Calculated properties

Formula; Symmetry; Case; Theory; Remark; Result
cubic Mg-Ni-Al compound MgNi2Al(110); Fm-3m, #225; thickness t = 6.2 Å; HISS; -; DOS near EF (about ±0.2 eV) 0.420 states/eV per atom
hexagonal Ti4AlGeN2(11-20); P-6m2, #187; thickness t = 6.0 Å; DFT-PBEsol; -; surface energy γ 2.31 J/m²
orthorhombic Sc-Ir-Co compound Sc6IrCo5(010); Cmmm, #65; thickness t = 6.6 Å; DFT-PBEsol; doubtful; net magnetic moment μ 0.00 Bohr magnetons per atom
monoclinic LuH2O2Cl; P21/m, #11; -; DD-PBE0; -; "calculated widest DOS gap near the Fermi level EF 7.682 eV; calculated ε(lowest unoccupied) − ε(highest occupied) 7.682 eV"
tetragonal Hf-Au-Ag compound HfAuAg; I4mm, #107; C_i⁰, 27-site supercell; DFT-r2SCAN; -; greatest distance moved by any host atom 0.463 Å
tetragonal calcium iron nickel silicide (CaFeNiSi2); I-4m2, #119; (100) surface plane, thickness t = 5.8 Å; WC; doubtful; E_vac − EF 3.66 eV
trigonal Pb3Sn3S4Se2; P3m1, #156; V_Pb⁰ (site 1 of 3), 36-site supercell; DFT-r2SCAN; -; mean radial displacement of the defect's first coordination shell (positive outward) 0.165 Å
hexagonal nickel germanide (Ni2Ge); P63/mmc, #194; Cr_Ge, 1 out of 12; DFT-r2SCAN; -; "DOS near EF (about ±0.4 eV) 0.606 states/eV per atom; spin polarization near EF 6.16 %; net spin magnetisation per cell 4.169 Bohr magnetons; largest atomic spin magnetic moment 3.009 Bohr magnetons"